First-principles data

Crystal & Symmetry & System & Theory & Remark & Result & experiment \\
\hline
orthorhombic MgCd$_2$S$_3$ & #71 & applied [010]–[001] shear of +4.5% & HSE & - & calculated VBM–CBM gap 1.63 eV & - \\
K2YBiS4 & P2/m & +0.75% uniaxial strain along [100] & HISS+SOC & - & calculated min. direct gap 2.614 eV; strain energy per atom 0.366 meV per atom; applied uniaxial stress (σ > 0 for tension) 0.595 GPa & - \\
trigonal CdZn$_5$Se$_2$Te$_4$ & #156 & - & GGA-PBEsol & - & calculated VBM–CBM gap 0.63 eV & - \\
Rb2CaCd2O4 & C2/m & - & LDA & without LO-TO splitting & highest optical phonon frequency at Γ 524 1/cm & - \\
tetragonal NbCu$_2$Pt & #123 & - & r²SCAN & - & density 11.96 g/cm³; mean NN distance 2.659 angstrom; unit cell dimension a 3.761 angstrom; unit-cell parameter c 4.075 angstrom; mean distance between the copper site and the 12 closest atoms 2.735 angstrom & - \\
tetragonal Na$_2$HgSe$_2$ & #139 & +1.6% biaxial strain in (001), no Poisson relaxation & HSE & - & calculated min. direct gap 2.381 eV & - \\
monoclinic MnFe$_2$Co$_3$Si$_6$ & #12 & - & r²SCAN & doubtful & ΔH$_f$ -0.31 eV/atom & - \\
tetragonal ordered Zr$_2$As$_{0.75}$P$_{0.25}$ & #107 & - & vdW-DF3-opt2 & doubtful: it includes the strain energy of another functional's geometry & enthalpy of mixing ΔH$_{mix}$ from the P4/nmm end members Zr$_2$As and Zr$_2$P 3.176 meV per atom & - \\
tetragonal LiAlSiSe$_4$ & #82 & - & HSE12 & - & elastic constant C$_{33}$ 48.12 GPa; elastic constant C$_{44}$ 30.89 GPa; Poisson's ratio (Hill) 0.241; aggregate compressional wave velocity V$_P$ 3.865 km/s; transverse wave speed c$_T$ in a polycrystalline solid 2.258 km/s; elastic Debye temperature θ$_D$ 258.0 K & - \\
cubic CaTiZnGa & #216 & - & TPSS & - & total magnetic moment per atom 0.28 Bohr magnetons per atom & - \\
triclinic KB$_3$S$_5$ & #1 & +2.4% [010] uniaxial strain & evGW0@r2SCAN & - & calculated min. direct gap 4.734 eV & - \\
orthorhombic Ti$_2$Mo & #69 & - & r²SCAN & - & volume per atom 16.4 Å³ per atom & - \\
Al5P3Sb2 & Imm2 & - & r²SCAN & without LO-TO splitting & highest optical phonon frequency at Γ 435 1/cm & - \\
cubic BaFeO3 & Pm-3m & at 1.5 GPa & PBEsol+DMFT & - & max. long-lived d moment (PM state) 3.797 μ_B; maximum short-time (τ = 0) d-shell moment 3.955 μ_B & - \\
monoclinic Cu$_2$Ga$_2$STe$_3$ & #5 & - & r2SCAN+D3(BJ)-ATM & doubtful: it includes the strain energy of another functional's geometry & ΔH$_f$ -0.41 eV/atom & - \\
rock-salt InSe & #225 & - & r2SCAN+D3(BJ) & - & ΔH$_f$ -0.57 eV/atom & InSe (phase not stated): formation enthalpy -118 kJ/mol (powder, 298.15 K, uncertainty 13 kJ/mol, auxiliary data not documented, oxygen combustion calorimetry) \\